Calculated properties

With GGA-PBEsol, we obtain for Rh$_{3}$In$_{4}$ in R$\bar{3}$m a bulk modulus B of 141 GPa.
With GGA-PBEsol, we obtain for CoIn$_{2}$ in P4/mmm a bulk modulus B of 103 GPa.